DFT results

compound	case	method	remark	result
the reaction SiH3SiH* → SiH3* + SiH* on Si-terminated C54-TiSi2(111)	-	optB88-vdW//rev-vdW-DF2	not checked against measurements	reaction energy (each species adsorbed separately) 0.06 eV
substrate-free (001) film of beta-Ga$_{2}$O$_{3}$ (C2/m) made up of 6 cationic layers	Miller indices referred to a 12.2 × 3.0 × 5.8 Å cell, under +2% biaxial strain, clean surfaces	r2SCAN+rVV10	not checked against measurements; the k-mesh can miss a band edge	electron affinity (from the bulk band edge, mean of both faces) 6.64 eV
bare Mo(110)	reaction IiPr → C9H15N2* + H* (by C-H scission; IiPr = 1,3-diisopropylimidazol-2-ylidene), 1.12 nm² cell, gas at 10 Pa	transition-state theory on rev-vdW-DF2//r2SCAN+rVV10	this method missed its lab check on sticking probabilities; assumes that the H is carried off	log10 of the net rate per site in s⁻¹, ignoring competing reactions (150 °C) 4.3; log10 of the net rate per site in s⁻¹, ignoring competing reactions (250 °C) 4.3; log10 of the net rate per site in s⁻¹, ignoring competing reactions (350 °C) 4.2; log10 of the net rate per site in s⁻¹, ignoring competing reactions (450 °C) 4.2
amorphous In-Ga-Zn oxide (In:Ga:Zn = 1:2:1)	O atom (bonded to 1 In, 2 Ga and 1 Zn; 3.82 Å from the defect) at an O vacancy holding one H (charge +1; as H on metal; the missing O was bonded to 1 In, 1 Ga and 1 Zn; nearest metals Ga at 1.7 Å, Zn at 1.9 Å, In at 2.9 Å, Zn at 3.5 Å and Ga at 3.5 Å)	HSE06 on r2SCAN geometries	such values missed their lab check; a learned potential made the glass; includes a lasting rearrangement of the glass	quadrupole coupling C_Q of ¹⁷O 4.53 MHz